DFT (PBEsol) gives LiHfPdIn (F-43m) a static relative permittivity of 27. DFT-LDA gives Nb1 Pb1 Rh1 (F-43m) (remark: doubtful) a static relative permittivity of 35.